Computed values

the gas-phase EI fragmentation CF3CH=CHF + e⁻ → [CF3CHCH]⁺ + F + 2e⁻ (parent molecule: (E)-1,3,3,3-tetrafluoropropene) was studied in B2GP-PLYP-D3(BJ)//ωB97X-D3(BJ) (remark: this method's mean absolute error is over its lab check's limit), where its thermochemical threshold energy at 0 K equals 14.54 eV.
the gas-phase dissociative ionization e⁻ + GeHCl2 → GeCl2 + H⁺ + 2 e⁻ was studied in B2GP-PLYP-D3(BJ)//ωB97X-D3(BJ) (remark: not checked against measurements), where its thermochemical threshold energy at 0 K equals 14.81 eV.